Simulation summary

CrLi2N3Sr (space group No. 61) | HSE06 | computed bandgap energy 2.31 eV
LaRe2Si2 (space group No. 139) | r²SCAN | magnetic moment per atom 0.00 μB/atom
Rb10Cd3O8 (space group Cm) | r²SCAN | magnetic moment per atom 0.00 μB/atom
CoNi2Ti (space group No. 194) | r²SCAN | magnetic moment per atom 0.21 μB/atom